At the HSE level, a substitutional lanthanum impurity at the hafnium site next to hydrogen in an interstitial position (La_{Hf}–H_{i}) in monoclinic hafnia [P21/c] (M_tot = 1 μ_B at q = +1, M_tot = 0 μ_B at q = 0, metastable state at q = 0) (remark: such values missed their lab check) shows an effective phonon energy (charge +1, along the +1/0 configuration coordinate) of 25 meV, a relaxation energy (charge 0, from the geometry of charge +1) of 1.54 eV, a Huang Rhys factor (charge 0, from the geometry of charge +1) of 48, an effective phonon energy (charge 0, along the +1/0 configuration coordinate) of 28 meV and an emission width at 0 K (electron capture at charge +1) of 0.61 eV.